{"compound": "K2SnAs2", "space_group": "Ibam", "method": "r²SCAN", "calculated E_g (direct) [eV]": 1.39}